Calculated properties

Compound, Case, Theory, Remark, Result
"initially bare GaAs(110), after adsorbing 8.9 HCl per nm²", 1.35 nm² cell, r²SCAN+rVV10, "a rebuilt layer, which a real surface needn't reach; this method missed its lab check on level shifts", "highest occupied state of the slab's upper half relative to the vacuum level -5.54 eV; lowest empty level of the top half of the slab, measured from vacuum -3.91 eV"
hydroxylated m-ZrO2(-111) with 4.5 bridging OH per nm², "reaction O-Zr(NEt2)3* + H2O → O-Zr(NEt2)2(OH)* + HNEt2 (co-reactant's ligand exchange; following O-H* + Zr(NEt2)4 → O-Zr(NEt2)3* + HNEt2; the grafted Zr is bonded to two O of the surface), in-plane supercell area of 1.33 nm²", RPBE//r²SCAN+rVV10, not checked against measurements; includes a rearrangement after desorption; other bonds change too, desorption energy E_des of the gaseous product -1.83 eV